{"compound": "wurtzite AlN", "system": "N-Sc pair (N_i–Sc_Al), charge +2, spin 1/2, about Cs symmetry, nucleus: Al with 4 N at 1.86 to 1.92 Å, 3.37 Å from the atom with the most spin, mean of 2 alike", "method": "DD-PBE0 on HSE06 geometries", "quadrupole coupling eQVzz/h of ²⁷Al [MHz]": 4.33, "net spin on the atom (in its Voronoi cell) [electrons]": 0.001}